Simulation summary

compound, symmetry, case, theory, result
monoclinic PdSSe(001), P2_1/c, 8.5 Å film, DFT-PBEsol, mean nearest-neighbour (NN) spacing 2.274 Å; z_max − z_min of the slab's atomic positions 6.314 Å; smallest interatomic separation 2.047 Å
GeC3, Imm2, "(100) surface, 5.7 Å film", DFT-PBEsol, mean nearest-neighbour (NN) spacing 1.571 Å; z_max − z_min of the slab's atomic positions 4.663 Å; smallest interatomic separation 1.356 Å
cubic AlMg(001), Fd-3m, 10.6 Å film, DFT-PBEsol, mean nearest-neighbour (NN) spacing 2.859 Å; z_max − z_min of the slab's atomic positions 8.584 Å; smallest interatomic separation 2.744 Å
monoclinic AlGaS3(010), Cc, 12.8 Å film, DFT-r2SCAN, mean nearest-neighbour (NN) spacing 2.225 Å; z_max − z_min of the slab's atomic positions 12.68 Å; smallest interatomic separation 2.176 Å
Ba2IrO4, -, "thin (001)-oriented layer, about 13 Å thick (on the ordered crystal's own axes), with Pb for the outermost Ba", DFT (LDA), mean nearest-neighbour (NN) spacing 2.157 Å; distance between the outermost atomic planes 10.37 Å; separation between a replacement atom and the closest atom in the rest of the thin film 2.581 Å
TaNbRu2, P4/mmm, "(110) surface, 4.3 Å film", DFT-PBEsol, mean nearest-neighbour (NN) spacing 2.600 Å; z_max − z_min of the slab's atomic positions 2.130 Å; smallest interatomic separation 2.590 Å
rhombohedral Na2NbO6Ta(11-20), R-3, 5.5 Å film, DFT-PBE, mean nearest-neighbour (NN) spacing 1.953 Å; z_max − z_min of the slab's atomic positions 4.772 Å; smallest interatomic separation 1.798 Å
trigonal Al2InP3(11-20), P3m1, 5.9 Å film, DFT-PBEsol, mean nearest-neighbour (NN) spacing 2.373 Å; z_max − z_min of the slab's atomic positions 4.656 Å; smallest interatomic separation 2.322 Å
trigonal AgBr2Cu(11-20), P3m1, 4.2 Å film, DFT-PBE, mean nearest-neighbour (NN) spacing 2.433 Å; z_max − z_min of the slab's atomic positions 2.751 Å; smallest interatomic separation 2.366 Å
orthorhombic AlGaSb2(010), Pmc2_1, 7.6 Å film, DFT-PBE, mean nearest-neighbour (NN) spacing 2.658 Å; z_max − z_min of the slab's atomic positions 5.659 Å; smallest interatomic separation 2.626 Å
tetragonal Co2Sn2Th(100), P4/nmm, 8.8 Å film, DFT-PBEsol, mean nearest-neighbour (NN) spacing 2.492 Å; z_max − z_min of the slab's atomic positions 7.648 Å; smallest interatomic separation 2.444 Å
hexagonal MoP(11-20), P-6m2, 9.6 Å film, DFT-PBEsol, mean nearest-neighbour (NN) spacing 2.403 Å; z_max − z_min of the slab's atomic positions 8.279 Å; smallest interatomic separation 2.356 Å
cubic AlMoTi2(110), Fm-3m, 4.4 Å film, DFT-PBEsol, mean nearest-neighbour (NN) spacing 2.570 Å; z_max − z_min of the slab's atomic positions 2.291 Å; smallest interatomic separation 2.535 Å
orthorhombic NbO4W(010), Cmmm, 14.1 Å film, DFT-PBEsol, mean nearest-neighbour (NN) spacing 1.959 Å; z_max − z_min of the slab's atomic positions 13.69 Å; smallest interatomic separation 1.867 Å
orthorhombic Ca2GeSn(010), Amm2, 9.3 Å film, DFT-r2SCAN, mean nearest-neighbour (NN) spacing 2.896 Å; z_max − z_min of the slab's atomic positions 7.358 Å; smallest interatomic separation 2.664 Å
monoclinic Al6NbTa(010), C2/m, 7.7 Å film, DFT-PBE, mean nearest-neighbour (NN) spacing 2.708 Å; z_max − z_min of the slab's atomic positions 5.847 Å; smallest interatomic separation 2.676 Å
monoclinic Ga2S3, Cc, "(010) surface, 6.6 Å film", DFT-PBE, mean nearest-neighbour (NN) spacing 2.283 Å; z_max − z_min of the slab's atomic positions 5.080 Å; smallest interatomic separation 2.213 Å
monoclinic LaO3Y(010), P2_1/m, 3.8 Å film, DFT-PBE, mean nearest-neighbour (NN) spacing 2.189 Å; z_max − z_min of the slab's atomic positions 2.488 Å; smallest interatomic separation 2.117 Å
rock-salt HfN(001), Fm-3m, 4.5 Å film, DFT-PBEsol, mean nearest-neighbour (NN) spacing 2.221 Å; z_max − z_min of the slab's atomic positions 2.345 Å; smallest interatomic separation 2.221 Å
orthorhombic GePt2Si(100), Pmn2_1, 3.6 Å film, DFT-PBEsol, mean nearest-neighbour (NN) spacing 2.440 Å; z_max − z_min of the slab's atomic positions 2.987 Å; smallest interatomic separation 2.405 Å
orthorhombic In2N5Sc3(010), Immm, 9.1 Å film, DFT-PBEsol, mean nearest-neighbour (NN) spacing 2.227 Å; z_max − z_min of the slab's atomic positions 6.879 Å; smallest interatomic separation 2.166 Å
orthorhombic InN5Sc4(010), Immm, 9.1 Å film, DFT-PBE, mean nearest-neighbour (NN) spacing 2.221 Å; z_max − z_min of the slab's atomic positions 6.925 Å; smallest interatomic separation 2.180 Å
CoPd2Ni3, Amm2, "(010) surface, 7.5 Å film", DFT-PBE, mean nearest-neighbour (NN) spacing 2.440 Å; z_max − z_min of the slab's atomic positions 5.822 Å; smallest interatomic separation 2.338 Å
rhombohedral Cd4SSeTe2(11-20), R3m, 4.4 Å film, DFT-r2SCAN, mean nearest-neighbour (NN) spacing 2.613 Å; z_max − z_min of the slab's atomic positions 3.085 Å; smallest interatomic separation 2.469 Å